Computed values

Formula  Symmetry  Case  Theory  Remark  Result
LaRhGe3  I4mm  r2SCAN structure  r2SCAN + Boltzmann transport with a constant mean free path  not checked against measurements  transverse orbital magnetoresistance Δρ/ρ at Bλ = 100 T nm (averaged over three axes) 1.2 %; transverse orbital magnetoresistance Δρ/ρ at Bλ = 1000 T nm (averaged over three axes) 35 %; ordinary (orbital) longitudinal magnetoresistance averaged over three axes at a field–mean-free-path product of 100 T nm 0.63 %; ordinary (orbital) longitudinal magnetoresistance averaged over three axes at a field–mean-free-path product of 1000 T nm 13 %
atomic H adsorbed on Si(110), with one H on each top Si atom  -  0.80 adsorbates per nm²  r2SCAN+rVV10  not checked against measurements; at best metastable, as a reacted form is lower in r2SCAN+rVV10; a bond of the surface opens  binding energy to the surface (negative if bound) -0.95 eV; adsorption energy with respect to 1/2 H₂(g) 1.38 eV
Cl-doped amorphous In-Zn-O (one Cl_O, In:Zn = 1:1)  -  in place of an O atom that had three In neighbors at 2.08, 2.12 and 2.15 Å, Fermi level at the bottom of the conduction band, with 1/2 Cl₂ and 1/2 O₂ as references  HISS  a learned potential made the glass; not checked against measurements; one site in one model; may include the glass's own relaxation; includes a lasting rearrangement of the glass  ΔE_f (charge +1) 1.75 eV
Al in place of Ta in a stack of (001) monoclinic HfO₂ between (001) TaC electrodes  -  outermost electrode layer at interface 1, site coordinated by 5 C + 1 O, 7.5×10¹³ cm⁻²  PBEsol  one site in one model; includes another atom's leaving its site; another form of the defect shifts it differently; only its sign was checked against measurements  change in the barrier to electrons at the gate electrode (positive when the effective work function goes up) 0.20 eV
α-cristobalite SiO₂(101) surface with 4.9 single silanol groups per nm²  -  Si atom (in C3H9Si; bonded to 3 C, and to O of the surface) of the adsorbed product of the step O-H* + SiMe3Cl → O-SiMe3* + HCl, adsorbate coverage of 0.61 per nm²  r2SCAN+rVV10  the product may have lower forms  d_Si-C 1.86 angstrom; Si–O bond length to the surface 1.66 angstrom; z − z(top heavy atom of the adsorbate-free surface) 1.3 angstrom
OH-terminated a-WO₃ (4.1 OH/nm²) as a model for tungsten native oxide  -  reaction hexyne → C6H9* + H* (by C-H scission; hexyne = 3-hexyne), simulation cell cross-section 1.46 nm²  rev-vdW-DF2//r2SCAN+rVV10  not checked against measurements; one patch of a glass that a learned potential made  ΔE_rxn (separated reactants → adsorbed products) 0.59 eV
beta-Si3N4  P63/m  Ag on Si's site, net spin 2 μB at charge -1 and 1 μB at charge -2  HSE06 + one-dimensional multiphonon theory  from an extrapolated curve; other routes probably dominate; such values missed their lab check badly, and real capture can be far faster  direct multiphonon-emission cross section for valence-band hole capture at room temperature, q = -2 1.8e-17 cm²; direct multiphonon-emission cross section for valence-band hole capture at 150 K, q = -2 1.9e-17 cm²; direct multiphonon-emission cross section for valence-band hole capture at 450 K, q = -2 2.9e-17 cm²; direct multiphonon hole capture coefficient at room temperature for the defect in charge state -2 2.1e-10 cm³/s; E_a(σ_p) near 300 K, q = -2 before capture 0.01 eV
gaseous ScH2⁻  -  singlet, anion of: scandium dihydride  ωB97X-D3(BJ)  -  Sc Hirshfeld charge -0.41 e; Hirshfeld charge per H atom -0.30 e
amorphous Al2O3 with 7.2 OH per nm²  -  reaction C3H9OSi* + H2 → C3H10OSi + H* at a full inhibitor layer of hexamethyldisilazane (bound by SiMe3(NHSiMe3) + H* → SiC3H9* + SiC3H11N; 2.7 per nm²), 1.11 nm² cell  r2SCAN+rVV10  one patch of a glass that a learned potential made; the slab has a lower form  H–O separation at the saddle point for the bond that forms 1.17 angstrom; H–Al separation at the saddle point for the bond that forms 1.78 angstrom; H-H distance at the transition state, for a bond that the reaction breaks 1.10 angstrom; d_TS(O–Al) of the bond cleaved in the reaction 1.92 angstrom; lower bound on ν_imag of the transition state 983 cm-1; ZPE correction to E_TS (reference: separated reactants) 0.15 eV
freestanding (001)-oriented ZrO₂ thin film 6 cation layers thick, cut from the ferroelectric orthorhombic Pca2_1 phase  -  bulk P ∥ c, 4 H₂O/face taken up in a 27 Å² cell, P+ and P− faces as cut  LDA on r2SCAN+rVV10 geometries  not checked against measurements  relative energy of the parent bulk polymorph, referenced to bulk monoclinic P21/c 40.1 meV per cation
CH₃CC_ads on ruthenium (0001)  -  -  rev-vdW-DF2  -  total net Bader charge summed over the adsorbate atoms -0.70 e; change in work function due to adsorption of one adsorbate per 1.02 nm² -0.41 eV; highest adsorbate normal-mode frequency (harmonic approximation) 3016 cm-1
aqueous [Co(OH)2(H2O)4]  -  octahedral, quartet  B3LYP-D4/C-PCM with no outer waters  -  maximum harmonic frequency ω_max 3837 cm-1
Mo(110) (clean surface)  -  reaction Mo(NtBu)2(NMe2)2 → Mo(NtBu)2(NMe2)* + NMe2* (Mo(NtBu)2(NMe2)2 = bis(tert-butylimido)bis(dimethylamido)molybdenum) at a full inhibitor layer of (dimethylamino)trimethylsilane (bound by SiMe3(NMe2) → SiC5H14N* + ½ H2; 2.0 per nm²), simulation cell cross-section 1.54 nm²  rev-vdW-DF2//r2SCAN+rVV10  not checked against measurements; the inhibitors move aside, over an unknown barrier  E_TS relative to the separated reactants 1.28 eV; transition-state energy relative to the adsorbed state 2.36 eV; TS energy on the inhibited surface relative to that on the uninhibited surface, each at its best site 5.30 eV
H atom in an interstitial position near the boundary between nitrided SiO₂ and 4H-SiC polar faces  -  4.9 Å into the 4H-SiC from interface 1, the Si face, (0001), of 4H-SiC against nitrided SiO2, bonded to 1 C + 1 Si at charge +1, bonded to 2 Si at charge -1  HSE06  one site in one model; shallow levels aren't counted; its depth differs with its charge  most stable defect charge state at the valence-band edge of 4H-SiC 1 e; stable charge state for E_F at the 4H-SiC conduction band minimum -1 e
dissociative electron attachment to gas-phase Zr(SH)₄ yielding rearranged Zr(SH)₃⁻ and SH  -  -  PBE0-D3(BJ)//ωB97X-D3(BJ)  not checked against measurements  minimum energy thermochemically required for the reaction at 0 K 0.59 eV
a-TiO₂ with an OH site density of 4.1 sites/nm²  -  inhibitor layer of acetylacetone (enol) (bound by Hacac + OH* → C5H7O2* + H2O), simulation cell cross-section 1.46 nm²  rev-vdW-DF2//r2SCAN+rVV10  r2SCAN+rVV10 missed its lab check on layers' densities and losses; one patch of a glass that a learned potential made; sensitive to the site  number of molecules per unit area at saturation (until sites run out or further molecules gain over 1.0 eV less than the first) 2.0 molecules per nm²